Simulation summary

1. (001) facet of monoclinic ZrO2 hydroxylated to 7.5 bridging OH sites per nm², band of the rock of CH3 bonded to Si (mixed with the antisymmetric Si-C stretch of CH3 bonded to Si; bend of OH bonded to two Zr; the 3rd highest in wavenumber of 3 such; 2 modes per cell) at the reacting site after the step O-H* + SiMe3(NMe2) → O-SiMe3* + HNMe2, A_cell = 1.1 nm²: r2SCAN+rVV10 (remark: not checked against measurements; the product may have lower forms) infrared band strength per cell for out-of-plane polarisation 7.7 km/mol
2. zinc(II) oxide, Te_{O}, total spin moment of 0 μB in the +4 charge state and 1 μB in the +3 charge state, with a metastable structure in the +3 charge state: DD-r2SCAN (remark: the same atoms are lower as another defect; a lower electronic state was found; one charge is never the lowest (negative U); an unsure charge correction; one vibration describes it poorly; such values missed their lab check) Huang–Rhys S of the final charge state +4 after a vertical transition at the geometry of charge state +3 48, ħΩ (charge +4, +4/+3 configuration coordinate) 38 meV, Huang–Rhys S of the final charge state +3 after a vertical transition at the geometry of charge state +4 48, ħΩ (charge +3, +4/+3 configuration coordinate) 26 meV, PL band width W(0 K) for electron capture by the +4 state 0.35 eV
3. indium gallium oxide (amorphous, 2 In per 1 Ga), In atom (bonded to 6 O; 2.15 Å from the defect) at an O vacancy (charge +2; the missing O was bonded to 4 In; nearest metals In at 2.1 Å, In at 2.2 Å, In at 2.4 Å, In at 2.7 Å and In at 3.2 Å): r²SCAN (remark: not checked against measurements; a learned potential made the glass; without the cell's charged background, about 0.2 eV higher per unit of positive charge; with the core hole its sign may differ) ΔE_B(In 1s, initial state) with respect to the pristine-film In average -0.01 eV, In 1s binding energy shift in the initial-state approximation, relative to the same atom without the defect 0.23 eV
4. cubic nickel monoaluminide (Pm-3m, no. 221), random distribution of Nb on the Al sublattice, 2.8 per 100 lattice sites, i.e. 6% of the Al sublattice, ferromagnetic initialization: LDA on PBEsol geometries mean absolute local magnetic moment 0.00 Bohr magnetons, max. abs. site magnetic moment 0.00 Bohr magnetons
5. chlorinated monoclinic HfO2(-111), with 9.2 Cl per nm², ligand transfer Cl* + Zn(CH3)2 → CH3* + ZnCl(CH3), which hands CH3 to a top Hf atom (originally bonded to 4 O and 3 Cl), 1.31 nm² cell: r2SCAN+rVV10 (remark: includes the strain of a crowded layer) transition-state Bader charge of the reacting Hf atom 2.56 e, transition-state Bader charge of the reacting Cl atom -0.66 e, transition-state Bader charge of the reacting Zn atom 0.98 e, transition-state Bader charge of the reacting C atom -0.53 e
6. reaction of adsorbed N2H4 with adsorbed F to give adsorbed NH2NH and adsorbed HF on Ru(0001) pre-covered with 11.8 F atoms per nm², lateral cell area: 1.02 nm²: rev-vdW-DF2 (remark: not checked against measurements; an adsorbed state may be short-lived) reaction energy relative to isolated adsorbed species, without coadsorbate interactions -0.07 eV
7. cubic perovskite strontium titanium oxide, Pb_{Ti}, using elemental reference phases for the atomic chemical potentials: rev-vdW-DF2 with HSE06 band edges (remark: not checked against measurements) energy of defect formation with the Fermi level at the gap centre 8.39 eV, energetically most favorable charge state, Fermi level halfway between VBM and CBM 0.00 e
8. orthorhombic zirconium disilicide (Cmcm, no. 63), Hf_{Si}, most favorable crystallographically distinct site, rich conditions limited only by the pure elements or spontaneous vacancies, no other intermetallics or compounds included: r²SCAN (remark: not checked against measurements) solution energy of Hf under Zr-rich conditions, relative to bulk Hf 0.40 eV, solution energy of Hf under Si-rich conditions, relative to bulk Hf 1.20 eV
9. elementary step Al(C2H5)3* → Al(C2H5)2* + C2H5* on RhAl(110) (Al/Rh termination) precovered with 9.9 F per nm², lateral cell area: 1.01 nm²: rev-vdW-DF2 (remark: this method missed its lab check on clean surfaces' barriers; the surface itself rearranges; the layer rearranges into a lower form than its reference; it may split as it lands; the layer has a lower arrangement that the search missed; counts from the reactant's rearranged layer; the top may be too high, as its layer is in a higher form than the reactant's; the search may have missed a lower arrangement of the layer; may include a further rebuilding of the surface) activation barrier relative to the adsorbed reactant 0.09 eV
10. α-aluminium oxide (R-3c, no. 167), Ga_{Al}–Ge_{Al}, charge -1, atom: Ga with 6 O at 1.95 to 2.00 Å, part of the defect: r2SCAN ΔSCF (remark: such values missed their lab check, which had only other elements) Ga 2p core-level shift with respect to Ga_Al in the 0 charge state -0.71 eV, Ga 2p initial-state CLS vs. Ga_Al (q = 0) -0.70 eV, final-state component of the Ga 2p CLS (vs. Ga_Al with q = 0) -0.01 eV
11. indium zinc oxide (amorphous, 2 In per 1 Zn), In atom (bonded to 6 O; 3.84 Å from the defect) at interstitial H (charge +1; as a hydroxyl; nearest metals Zn at 2.3 Å, In at 2.6 Å, In at 2.7 Å, In at 2.7 Å and In at 2.8 Å): HSE06 on r2SCAN geometries (remark: such values missed their lab check, which had only other elements; a learned potential made the glass; the structure isn't a minimum in HSE06) ¹¹⁵In quadrupolar coupling constant C_Q -184 MHz
12. the reaction cyclo[CH(SiI)CHCHCHCH]* → cyclo[CH(Si)CHCHCHCH]* + I* on Si-terminated HfSi(210) (axes b < c < a): harmonic transition-state theory on rev-vdW-DF2 (remark: this method missed its lab check on barriers) log10 k_f(200 °C) in s⁻¹ 9.9, log10 k_f(300 °C) in s⁻¹ 10.4, log10 k_f(400 °C) in s⁻¹ 10.7, log10 of the reverse rate coefficient in s⁻¹ per surface site at 300 °C, for unit coverages of the reacting species 12.3
13. vacant O site near the amorphous HfO2/monolayer WSe2 interface, 5.2 Å inside amorphous HfO2 from interface 1, site coordinated by 4 Hf, Fermi level at the valence band maximum of single-layer WSe2, relative to O2 molecules: r2SCAN+rVV10 (remark: one site in one model; not checked against measurements) defect formation energy in charge state +1 5.46 eV, defect formation energy in charge state 0 6.41 eV
14. hafnium zirconate (Pc, no. 7), La_{Zr}–Y_{Hf}, polar orthorhombic phase, Hf and Zr in alternate (001) planes, charge -1, spin 1/2, about C1 symmetry, nucleus: Zr with 7 O at 2.03 to 2.31 Å, 2.13 Å from the atom with the most spin: r2SCAN on HSE06 geometries (remark: this charge is never the stable one) spin density integrated over the atom's Voronoi cell -0.012 electrons
15. beta-gallia, Li_{Ga}–Sn_{Ga}, charge -1, on the Ga site with 6 O at 1.94 to 2.07 Å, atom: Li with 6 O at 1.98 to 2.32 Å, part of the defect: PBEsol ΔSCF on r2SCAN geometries (remark: such values missed their lab check, which had only other elements) Li 1s core-level shift with respect to Li_Ga in the -2 charge state 0.41 eV
16. reaction IrF6* → IrF5* + F* on Si-terminated IrSi(011) (axes b < a < c) precovered with 3.8 N(CH3)2 per nm², lateral cell area: 1.57 nm²: harmonic transition-state theory on optB88-vdW//rev-vdW-DF2 (remark: the same calculation in rev-vdW-DF2 missed its lab check on clean surfaces' barriers; the layer rearranges into a higher form than its reference, and a lower one may exist; any barrier to entering the layer is left out; may be too fast, as any rise to the separated fragments isn't counted) log10 of the unblocked reaction probability per gas-surface encounter at 300 °C (no blocking by the layer) 0.0
17. α-cristobalite SiO2(101) with 4.9 single silanols per nm², band of the bend of OH bonded to Si (the lower in wavenumber of 2 such; 2 modes per cell) at the reacting site before the step Ta-O-H* + HfCl4 → Ta-O-HfCl3* + HCl (earlier: TaCl5 binds at O-H and loses Cl as HCl, then H2O replaces the grafted group's Cl with OH, releasing HCl (four times)), 1.6 nm² cell: r2SCAN+rVV10 (remark: not checked against measurements) infrared band strength per cell for out-of-plane polarisation 3.4 km/mol
18. a-In–Ga–Zn–O with cation ratio In:Ga:Zn = 3:1:1, hydroxyl's O at interstitial H (charge +1): r2SCAN with a full core hole (remark: such values missed their lab check; a learned potential made the glass; some sites aren't minima in HSE06; some sites include a lasting rearrangement of the glass) change in centroid energy of an atom's O K-edge absorption on introducing the defect, average of 32 sites 0.98 eV, O K-edge absorption centroid shift relative to the same atom without the defect, minimum over 32 sites 0.59 eV, O K-edge XAS center-of-mass shift relative to the same atom with no defect (top of the range over 32 sites) 1.60 eV, 1σ width of the distribution of O K-edge absorption centroid shifts over 32 sites 0.21 eV, first-moment (centroid) shift ΔE of the O K-edge absorption versus the same atom in the defect-free host, mean for the 5 sites coordinated to 2 In and 1 Zn 1.02 eV, ΔE_centroid(O K-edge), defect minus pristine at the same atom, mean of 13 sites bonded to 3 In 0.96 eV
19. hexagonal Al1 C1 Ta2 (P63/mmc, no. 194), Y_{Al}: PBEsol on r2SCAN geometries (remark: not checked against measurements) Y impurity formation energy, referenced to bulk Y and bulk Al 1.82 eV
20. arsenic vacancy with F added, close to the interface between Al2O3 and Ga-terminated GaAs(001), depth 1.7 Å in GaAs from interface 1, upper cation-terminated GaAs(001)/Al2O3 interface: HSE (remark: one site in one model; the defect moves or rebonds away from this site; includes a wider rearrangement of the stack; not checked against measurements) energy released on binding a free F atom, with the defect in charge state +2 both before and after 4.94 eV
21. trigonal tantalum heminitride (P-31m, no. 162), Mg diffusion by exchange with a vacancy, replacing tantalum, with a tantalum-site vacancy as its partner: PBEsol on r2SCAN geometries (remark: not checked against measurements) solute–vacancy binding energy (positive = attractive) 0.05 eV
22. NiCl2 adsorbed on Ni-terminated δ-Ni2Si(100) (axes b < a < c) precovered with 13.4 Si per nm², 1.05 nm² cell: RPBE//rev-vdW-DF2 (remark: the same calculation in rev-vdW-DF2 missed its lab check on clean surfaces; the surface itself rearranges; it may split as it lands) adsorption energy E_ads (negative = bound) -2.48 eV, change in adsorbate binding energy from the clean surface (positive = weakened, negative = strengthened) 0.26 eV
23. perovskite-phase BaZrO3 with 2 scandium substituted for zirconium and 1 oxygen vacancy for every 8 formula units, lowest-energy ordering among those sampled, stress-free, SG Amm2, pseudocubic lattice parameters ordered a ≤ b ≤ c: DFT-LDA (remark: not checked against measurements) unit-cell dimension a 4.129 Å, unit cell parameter b 4.129 Å, c-axis lattice constant 4.137 Å, V_f.u. 70.54 Å3, mean angle subtended at a shared anion by adjacent octahedral cations 169.4 deg, max. cell-angle deviation from 90° 0.1 deg
24. gallium zinc oxide (amorphous, 2 Ga per 1 Zn), Ga atom (bonded to 5 O at 1.91 to 1.97 Å), defect-free, melt-quenched sample 5: r²SCAN (remark: such values missed their lab check; a learned potential made the glass) gallium-71 quadrupolar coupling C_Q 13.6 MHz, η (EFG) 0.56
25. Cu (Fm-3m), solute Pd on the (100) surface, unreconstructed, with the step along [011], on the vicinal (9 -1 1) surface with terraces 11.4 Å wide, one Pd per 7.6 Å of step, with Pd in place of a step-edge Cu atom: GGA-PBEsol z − z(unrelaxed step edge) 0.05 Å, lateral distance from the unrelaxed step edge (positive towards the lower terrace) -0.06 Å, d_min(Pd-Cu) 2.53 Å
26. Si (001) (2×1 phase, H-capped elsewhere), band of the antisymmetric B-H stretch of BH2 bonded to two Si (one mode per cell) at the reacting site after the step BH3(g) → BH2* + H* (at neighbouring atoms of two dimers in one row (bare Si and bare Si)), A_cell = 2.4 nm²: GGA-PBEsol (remark: the product may have lower forms) harmonic frequency 2574 cm⁻¹
27. a-In–Ga–Zn–O with cation ratio In:Ga:Zn = 2:1:3, O atom (bonded to 1 In, 1 Ga and 1 Zn; 2.91 Å from the defect) at an O vacancy holding one H (charge +1; as H on metal; the missing O was bonded to 2 In and 1 Ga; nearest metals In at 2.1 Å, In at 2.3 Å, Ga at 2.7 Å, Zn at 3.0 Å and Ga at 3.2 Å): HSE06 on r2SCAN geometries (remark: such values missed their lab check; a learned potential made the glass; includes a lasting rearrangement of the glass) C_Q(¹⁷O) 5.56 MHz
28. gaseous Cu(nacnac)(SMe2), name: (dimethyl sulfide)(N,N'-dimethyl-2,4-pentanediiminato)copper: binary-encounter-Bethe (BEB) theory on G0W0 levels//ωB97X-D3(BJ) (remark: not checked against measurements) maximum total EI cross section 39.2 Å², electron energy at the peak of the ionisation cross section 78 eV
29. cubic iridium (Fm-3m, no. 225), (7 7 -1) facet, vicinal to (110), no surface reconstruction: GGA-PBEsol (remark: not checked against measurements) work function Φ 5.09 eV
30. beta-trisilicon tetranitride, C_{Si}–Ti_{Si}, q = -3, S = 1/2, approximately C1 symmetry: HSE total spin population on the C atoms 0.00 electrons, total spin population on the N atoms 0.06 electrons, total spin population on the Si atoms 0.03 electrons, total spin population on the Ti atoms 0.91 electrons
31. a Si dangling bond (backed by three Si) with added OH near the interface of Si2N2O on Si(001), 1.0 Å into the Si from interface 2: HSE (remark: one site in one model; shallow levels aren't counted; a lower structure may be missing; its depth differs with its charge) stable charge q for E_V ≤ E_F ≤ E_C of Si 0.00 e
32. the reaction ZrCl* → Zr* + Cl* on Al-terminated D023-ZrAl3(110): RPBE//rev-vdW-DF2 activation barrier relative to the adsorbed reactant 1.34 eV